Task: estimate the r2SCAN result for LiMgAuC4 (C2).
Answer: E_f 0.31 eV atom⁻¹

Task: estimate the r2SCAN result for RbFe2Ni3As2 (R-3m).
Answer: E_f -0.25 eV atom⁻¹

Q: What does r2SCAN+rVV10 give for Ni3TlGeS2 (R-3m) (remark: the magnetic order is undecided)?
A: The net spin moment is 0.06 μB per atom.

Q: What does optB86b-vdW give for HgSnF8 (Cmmm)?
A: The average volume per atom is 15.1 Å³ per atom.

Task: estimate the r2SCAN+rVV10 result for TlFeSbBr6 (P-1).
Answer: E_f -0.72 eV atom⁻¹

Task: estimate the r2SCAN+U result for ZnFeTiO4 (Imma).
Answer: net spin moment 0.00 μB per atom

Task: estimate the PBE result for YScSeS (P3m1).
Answer: net spin moment 0.00 μB per atom

Q: What does r2SCAN give for OsIr2Al2Si4 (C2/m) (non-spin-polarized)?
A: The density ρ is 9.45 g/cm^3, the crystal binding energy relative to isolated atoms is 5.94 eV atom⁻¹ and the density of states at the Fermi level is 0.106 per eV per atom.

Q: What does r2SCAN give for Mn2Cr4Te7Se (R3m)?
A: The average volume per atom is 26.6 Å³ per atom.

Q: What does r2SCAN give for MoAs2P6 (C2/m)?
A: The E_f is -0.16 eV atom⁻¹.

Task: estimate the r2SCANh result for La2AlO3N (I4mm).
Answer: E_f -3.08 eV atom⁻¹

Q: What does r2SCAN+rVV10 give for Mn7Bi8 (P-3m1)?
A: The average volume per atom is 24.5 Å³ per atom.